r²SCAN predicts that β-Mo2HfO8 in C2/c has a mean linear thermal expansion (1000 K) of 7.8 ppm/K.
r²SCAN+U predicts that tetragonal MoCrSiO6 in P42nm has a mean on site force constant (Cr) of 371 N/m, a mean on site force constant (Mo) of 532 N/m, a mean on site force constant (Si) of 396 N/m and a mean on site force constant (O) of 289 N/m.
r²SCAN predicts that monoclinic ordered Sr0.5Ca0.5O2 in C2 has a largest longitudinal e of 0.12 C/m², a largest longitudinal d of 1.1 pC/N, a largest shear d of 2.0 pC/N, a size of hydrostatic d of 1.0 pC/N, a largest longitudinal g of 15.0 mV m/N and a largest thickness coupling k2 of 0.1 %.
r²SCAN predicts that monoclinic GaCa2GeN in P21/m (T = 600 K) has a lattice thermal conductivity within one 100 nm grain (a) of 1.5 W/(m K), a lattice thermal conductivity within one 100 nm grain (b) of 1.9 W/(m K) and a lattice thermal conductivity within one 100 nm grain (c) of 0.82 W/(m K).